## 2×1-reconstructed Ge(100) with SH and H sharing each dimer and no alternation of the SH side along the row, reaction S-H* + Si2Cl6 → S-Si(SiCl3)Cl2* + HCl (first ligand exchange; SiCl3 = trichlorosilyl), 1.28 nm² cell
r2SCAN+rVV10 results
remark: not checked against measurements
E_ads before reaction (negative = bound): -0.41 eV
reaction energy after desorption of the gaseous product, relative to the separated reactants: 0.22 eV
reaction energy at the most stable site found, from separated reactants to separated products: 0.01 eV
ΔE_rxn from the separated reactants to the adsorbed products, prior to desorption: 0.12 eV
ΔE_des of the gaseous product: 0.11 eV

## Si(100)-(2×1), with one H on each dimer atom, reaction Si-H* + La(iPrCp)3 → Si-La(iPrCp)2* + iPrCpH (ligand exchange on a hydrogen-ended surface), 1.18 nm² cell
r2SCAN+rVV10 results
remark: not checked against measurements
adsorption energy E_ads of the reactant (negative = exothermic): -0.98 eV
ΔE from infinitely separated reactants to infinitely separated products: 0.74 eV
reaction energy from separated reactants to separated products at the most favorable site found: 0.63 eV
energy of the adsorbed products relative to the separated reactants, prior to desorption: 0.14 eV
energy required to desorb the gaseous product: 0.60 eV

## (101) surface of α-cristobalite SiO2 with 4.9 Q³ silanols per nm², reaction La-O-H* + ZrCl4 → La-O-ZrCl3* + HCl (next cycle's ligand exchange; following O-H* + LaCp3 → O-La(C5H5)2* + CpH and then O-La(C5H5)2* + H2O → O-La(C5H5)(OH)* + CpH and then O-La(C5H5)(OH)* + H2O → O-La(OH)2* + CpH; the grafted La is bonded to two O and two OH of the surface), 1.63 nm² cell
r2SCAN+rVV10 results
remark: not checked against measurements; the starting surface has a lower form
adsorption energy E_ads of the reactant (negative = exothermic): -2.26 eV
ΔE from infinitely separated reactants to infinitely separated products: -0.79 eV
reaction energy from separated reactants to separated products at the most favorable site found: -1.13 eV
energy of the adsorbed products relative to the separated reactants, prior to desorption: -1.13 eV
energy required to desorb the gaseous product: 0.34 eV

## (0001)-oriented beta-Si3N4 with surface concentrations of 6.0 NH2/nm2 and 6.0 NH/nm2, reaction Si-N-H* + WF6 → Si-N-WF5* + HF (next cycle's ligand exchange; following N-H* + SiCl4 → N-SiCl3* + HCl and then N-SiCl3* + NH3 → N-SiCl2(NH2)* + HCl and then N-SiCl2(NH2)* + NH3 → N-SiCl(NH2)2* + HCl and then N-SiCl(NH2)2* + NH3 → N-Si(NH2)3* + HCl; the grafted Si is bonded to one NH of the surface), 1.50 nm² cell
HSE06-D3(BJ)//r2SCAN+rVV10 results
remark: not checked against measurements
adsorption energy E_ads of the reactant (negative = exothermic): -1.04 eV
ΔE from infinitely separated reactants to infinitely separated products: -0.10 eV
energy of the adsorbed products relative to the separated reactants, prior to desorption: -0.53 eV
energy required to desorb the gaseous product: 0.44 eV

## hydroxyl-terminated α-Al2O3(0001), 15.3 bridging OH per nm², reaction O-H* + V(NMe2)4 → O-V(NMe2)3* + HNMe2 (first ligand exchange), 1.37 nm² cell
ωB97M-V//r2SCAN+rVV10 results
remark: not checked against measurements
E_ads before reaction (negative = bound): -0.86 eV
reaction energy after desorption of the gaseous product, relative to the separated reactants: -0.80 eV
reaction energy at the most stable site found, from separated reactants to separated products: -0.96 eV
ΔE_rxn from the separated reactants to the adsorbed products, prior to desorption: -1.37 eV
ΔE_des of the gaseous product: 0.57 eV

## OH/H-terminated Si0.5Ge0.5(100) (OH on Si and H on Ge in each dimer, alternating sides of the row), etch step (*Ge)2(*GeH)Si(OH) + HCl(g) → (*Ge)2SiCl(OH) + *GeH2 (HCl breaking the Si-Ge dimer bond), at the Si that starts bonded to O at 1.66, Ge at 2.39, Ge at 2.39 and Ge at 2.46 Å, whose 2.46 Å bond breaks, 1.22 nm² cell
rev-vdW-DF2//r2SCAN+rVV10 results
remark: not checked against measurements; one random arrangement of the alloy
adsorption energy E_ads before reaction (negative = exothermic): -0.46 eV
reaction energy ΔEr (product relative to isolated reactants): -0.93 eV